DFT results

With r2SCAN meta-GGA, we obtain for an O atom (neighbours Ga at 1.84 Å (which has 4 O), Ga at 2.01 Å (4 O), Zn at 2.05 Å (5 O), Ga at 2.23 Å (5 O); 2.58 Å from the defect) at an O vacancy (charge +2; the missing O was bonded to 3 Ga; nearest metals Ga at 2.1 Å, Ga at 2.6 Å, Ga at 2.7 Å, Ga at 2.9 Å and Ga at 3.8 Å) in amorphous ternary oxide containing gallium and zinc in a mole ratio of 5 to 1 (remark: such values missed their lab check; a learned potential made the glass; includes a lasting rearrangement of the glass) a ¹⁷O quadrupole coupling constant (C_Q) of 2.42 MHz and a η_Q of 0.77.

Calculations on an O atom (bonded to 2 In and 2 Ga; 3.86 Å from the defect) at interstitial H (charge +1; as a hydroxyl; nearest metals Ga at 2.4 Å, Zn at 2.4 Å, Ga at 2.9 Å, Zn at 3.0 Å and In at 3.3 Å) in amorphous InGaZnO_x (In/Ga/Zn molar ratio 2/1/2) with HSE06 on r²SCAN geometries (remark: such values missed their lab check; a learned potential made the glass) yield a ¹⁷O quadrupole coupling constant (C_Q) of 1.93 MHz.

With HSE06 on r²SCAN geometries, we obtain for an O atom (bonded to 4 In at 2.19 to 2.28 Å) in amorphous InGaZnO_x (In/Ga/Zn molar ratio 4/1/1) (pristine structure from quench run 5) (remark: such values missed their lab check; a learned potential made the glass; the sign means little, as η is near 1) a ¹⁷O quadrupole coupling constant (C_Q) of 2.26 MHz.

Calculations on an O atom (bonded to 4 Zn; 3.74 Å from the defect) at an O vacancy holding one H (charge +1; as H on metal; the missing O was bonded to 1 Ga and 2 Zn; nearest metals Ga at 1.8 Å, Zn at 2.1 Å, Zn at 2.8 Å, Zn at 3.2 Å and Zn at 3.3 Å) in amorphous InGaZnO_x (In/Ga/Zn molar ratio 1/1/4) with r2SCAN meta-GGA (remark: such values missed their lab check; a learned potential made the glass) yield a ¹⁷O quadrupole coupling constant (C_Q) of 3.10 MHz and a η_Q of 0.53.

With HSE06 on r²SCAN geometries, we obtain for an O atom (bonded to 4 In; 2.90 Å from the defect) at an O vacancy holding one H (charge +1; as H on metal; the missing O was bonded to 3 In and 1 Zn; nearest metals In at 1.9 Å, In at 2.3 Å, In at 2.3 Å, Zn at 2.7 Å and In at 3.3 Å) in amorphous ternary oxide containing indium and zinc in a mole ratio of 2 to 1 (remark: such values missed their lab check; a learned potential made the glass) a ¹⁷O quadrupole coupling constant (C_Q) of 3.60 MHz.

With HSE06 on r²SCAN geometries, we obtain for an O atom (bonded to 2 Ga and 2 Zn; 3.93 Å from the defect) at interstitial H (charge -1; as H on metal; nearest metals Zn at 1.7 Å, Zn at 1.7 Å, Zn at 2.6 Å, Ga at 2.7 Å and Zn at 2.7 Å) in amorphous ternary oxide containing gallium and zinc in a mole ratio of 1 to 2 (remark: such values missed their lab check; a learned potential made the glass; usually not the lowest form at this charge) a ¹⁷O quadrupole coupling constant (C_Q) of 3.17 MHz.

Calculations on an O atom (neighbours Ga at 1.84 Å (which has 4 O), Zn at 1.97 Å (4 O), In at 2.08 Å (3 O); 2.93 Å from the defect) at an O vacancy with one H 3.5 Å away (charge -1; as H on metal; the missing O was bonded to 1 In and 3 Zn; the metals nearest to the vacant site are In at 1.6 Å, In at 1.8 Å, Zn at 2.0 Å, Zn at 3.6 Å and In at 3.9 Å) in amorphous InGaZnO4 quenched at 270 K/ps with r2SCAN meta-GGA (remark: such values missed their lab check; a learned potential made the glass; metals trap two of the electrons, and in HSE06 such forms are almost never as stable as charge +1; includes a lasting rearrangement of the glass) yield a ¹⁷O quadrupole coupling constant (C_Q) of 5.02 MHz and a η_Q of 0.53.

With LAK on r²SCAN geometries, we obtain for an O atom (of a hydroxyl; neighbours Zn at 2.04 Å (which has 4 O), In at 2.25 Å (6 O), In at 2.37 Å (6 O); H at 0.969 Å; 0.97 Å from the defect) at interstitial H (charge +1; as a hydroxyl; nearest metals Zn at 2.3 Å, Zn at 2.3 Å, In at 2.5 Å, In at 2.6 Å and In at 2.7 Å) in amorphous ternary oxide containing indium and zinc in a mole ratio of 5 to 1 (remark: such values missed their lab check; a learned potential made the glass) a ¹⁷O quadrupole coupling constant (C_Q) of -6.44 MHz and a η_Q of 0.28.